orthorhombic NiPd3Mn4 (Fmmm) was studied in GGA-PBEsol (remark: doubtful: a reported test of magnetic order or of stability may not show what is said of it), where its magnetic moment per atom equals 2.17 μ_B/atom.
Within DFT-LDA, orthorhombic PtCo4Ir2 (Imm2) is found to have a magnetic moment per atom of 0.64 μ_B/atom.
orthorhombic CoFeGe4 (Cmmm) was studied in optB88-vdW, where its magnetic moment per atom equals 0.08 μ_B/atom.
Within BEEF-vdW, rhombohedral V2ZnMg3O8 (R-3m) is found to have a magnetic moment per atom of 0.14 μ_B/atom.
MnFe3Co2Si2 (P-4m2) was studied in GGA-PBEsol, where its magnetic moment per atom equals 1.12 μ_B/atom.
Within GGA-PBEsol, the (100) surface of BaVNiP2 (I-4m2) (7.7 Å film) is found to have a magnetic moment per atom of 0.21 μ_B/atom.
Within GGA-PBEsol, the (100) surface of H2V2O5 (C2/m) (11.9 Å film) is found to have a magnetic moment per atom of 0.22 μ_B/atom.
cubic HgGd (1 1 0) (Pm-3m) (slab thickness = 15.7 Å) was studied in r2SCAN meta-GGA, where its magnetic moment per atom equals 3.94 μ_B/atom.
Ni2AuCu (P4mm) was studied in r2SCAN meta-GGA, where its magnetic moment per atom equals 0.33 μ_B/atom.
Within HSE06 hybrid DFT, the (311) surface of L12 Fe3Ga (Pm-3m) (4.3 Å film) is found to have a magnetic moment per atom of 2.16 μ_B/atom.
Within r2SCAN meta-GGA, the (110) surface of WFe5Al4 (P4/mmm) (8.1 Å film) is found to have a magnetic moment per atom of 1.14 μ_B/atom.
Within GGA-PBEsol, the (101) surface of Ta5Fe (P4/mmm) (9.1 Å film) is found to have a magnetic moment per atom of 0.01 μ_B/atom.
The (001) surface of FeZn2 (I41/amd) (16.3 Å film) was studied in GGA-PBEsol, where its magnetic moment per atom equals 0.71 μ_B/atom.
Within PBEsol+SOC, cubic AlCo2Mo (1 1 0) (Fm-3m) (slab thickness = 4.1 Å) is found to have a magnetic moment per atom of 0.16 μ_B/atom.
Within HSE06 hybrid DFT, orthorhombic Ni5Ru (Amm2) is found to have a magnetic moment per atom of 1.04 μ_B/atom.
A (001) slab of calcium iridate (approx. thickness 10 Å, S instead of the outermost O) was studied in GGA-PBEsol, where its magnetic moment per atom equals 0.08 μ_B/atom.
rhombohedral VZr3Se8 (R-3m) was studied in vdW-DF, where its magnetic moment per atom equals 0.10 μ_B/atom.
tetragonal NiCoSrP2 (I-4m2) was studied in DFT-LDA, where its magnetic moment per atom equals 0.00 μ_B/atom.
Within HISS, rhombohedral Ni6Fe (10-11) (R-3) (slab thickness = 4.1 Å) is found to have a magnetic moment per atom of 1.28 μ_B/atom.
Within HISS, CaCo4In6 (I-42m) is found to have a magnetic moment per atom of 0.60 μ_B/atom.
The (10-10) surface of Fe2Co3Ge (P-3m1) (3.4 Å film) was studied in GGA-PBEsol, where its magnetic moment per atom equals 1.68 μ_B/atom.
A (001) slab of InRh2Ta2 (~8 Å thick, indexed on the ordered crystal's axes, outermost Ta replaced by V) was studied in r2SCAN meta-GGA, where its magnetic moment per atom equals 0.99 μ_B/atom.
Within optPBE-vdW, EuCo2P2 (I4/mmm) is found to have a magnetic moment per atom of 1.59 μ_B/atom.
orthorhombic CoRh2W (Ama2) was studied in optB88-vdW, where its magnetic moment per atom equals 0.14 μ_B/atom.